alpha-quartz silica in No. 154, interstitial Si (Si_i), charge +1, spin 1/2, about C1 symmetry, nucleus: O with 2 Si at 1.59 to 1.60 Å, 3.29 Å from the atom with the most spin by DD-PBE0 on HSE06 geometries (remark: the state is in doubt) => isotropic ¹⁷O hyperfine coupling a -21.7 MHz, axial ¹⁷O hyperfine coupling b (A∥ = a + 2b) -4.30 MHz, quadrupole coupling eQVzz/h of ¹⁷O -5.67 MHz, net spin on the atom (in its Voronoi cell) 0.025 electrons